DFT results

[hybrid DFT (HSE06)] Ge in place of Ga at the interface of Pd(001) on GaAs(001), 1.56×10¹⁴ per cm² (remark: the reference site may not be converged; an idealized interface; the same calculation in r2SCAN failed its lab check on Si and Ge): segregation energy from bulk GaAs = -1.37 eV
[DFT (r2SCAN)] GaV/HfO2 interface (remark: a learned potential made the glass; this method failed a lab check: effective work function on HfO₂): effective work function = 3.859 eV